Computed values

According to rSCAN, Bi2PbSnO6 (R-3) has a me* of 0.66 m0.
At the GLLB-SC level, PbCdS2 (P3m1) shows a me* of 0.47 m0.
At the DFT (LDA) level, B2TaNbO8 (I-4m2) (remark: doubtful) shows a me* of 3.38 m0.
At the DFT (r2SCAN) level, Sn4S2TeSe (Pm) shows a me* of 0.38 m0.
At the DFT (LDA) level, BaSrTi2O6 (Fm-3m) (at 20 GPa) shows a me* of 0.50 m0.
According to LAK, P4S5 (P21/m) (+1.8% shear strain between [100] and [010]) (remark: doubtful) has a me* of 0.87 m0.
At the DFT-PBEsol level, In2Ga3P5 (R3m) shows a me* of 0.11 m0.
According to DFT (LDA), a 2D sheet of InSbSe3 (with the lattice vectors of BiSbSe3) has a me* of 0.14 m0.
At the RPBE level, SnSiO4 (P-6m2) shows a me* of 0.57 m0.
At the DFT-PBEsol level, rock-salt BaS (Fm-3m) ((001) in-plane biaxial strain of +1.5%) (remark: doubtful) shows a me* of 0.41 m0.
According to DFT-PBE, Al2B2N3P (Amm2) (remark: doubtful: the gap is so narrow that the bands may be inverted) has a me* of 0.28 m0.
According to LAK, In3GaP4 (R3m) (-2.4% biaxial strain in (0001), no Poisson relaxation) has a me* of 0.16 m0.
According to PBE+D3(BJ), Sb2Te3 (Pnma) (remark: doubtful: the k-points may have missed a band edge, or a crossing of bands) has a me* of 0.20 m0.
According to DFT-PBE, Ge3Si7 (Cm) (-0.8% [010] uniaxial strain) has a me* of 0.26 m0.
According to PBE+rVV10L, Ge3Hf3N8 (Pm) has a me* of 0.40 m0.
According to DFT-PBE, SnWO5 (Pmn2_1) (-1.2% [001] uniaxial strain) has a me* of 0.67 m0.